DFT results

barium telluride Ba3Te4 (Immm) | DFT-PBE | mean atomic volume 43 Å3/atom
BaSrI4 (Pm) | r2SCAN+rVV10 | mean atomic volume 39 Å3/atom
cesium lithium silicide Cs3LiSi5 (P4mm) | DFT-r2SCAN | mean atomic volume 40 Å3/atom
iron ruthenium fluoride FeRuF8 (C2/m) | DFT-r2SCAN | mean atomic volume 16 Å3/atom
KAuSn2 intermetallic (I-42m) | r2SCAN+rVV10 | mean atomic volume 36 Å3/atom
cesium silver telluride Cs4Ag2Te3 (I-4) | DFT-r2SCAN | mean atomic volume 45 Å3/atom
KGaS2 (C2), no spin | DFT-PBE | mean atomic volume 27 Å3/atom
GdNiBi intermetallic (F-43m) | DFT-PBE | mean atomic volume 23 Å3/atom